Calculated properties

monoclinic ZrO2, point defect Os_Zr, M_tot = 2 μ_B at q = +2, M_tot = 3 μ_B at q = +1 / r2SCAN meta-GGA (remark: a lower electronic state was found; such values missed their lab check) / reorganization energy in charge state +2, from the optimized geometry of charge state +1: 1.07 eV / mean number of phonons emitted (Huang–Rhys factor) on relaxing in charge state +2 from the charge +1 geometry: 29 / effective harmonic phonon energy of the q = +2 potential energy curve in the +2/+1 configuration coordinate diagram: 31 meV / reorganization energy in charge state +1, from the optimized geometry of charge state +2: 1.54 eV / mean number of phonons emitted (Huang–Rhys factor) on relaxing in charge state +1 from the charge +2 geometry: 60 / effective harmonic phonon energy of the q = +1 potential energy curve in the +2/+1 configuration coordinate diagram: 22 meV
[Co(C2H3N3)(H2O)5]²⁺ in aqueous solution, octahedral, quartet, ligand bound by 1 ring N, protonated at ring N; ligand, in any protonation state: 1,2,3-triazole / ωB97M-V/SMD//B3LYP-D4 with 12 explicit outer waters / total IAO charge of the explicit outer hydration shell: 0.47 e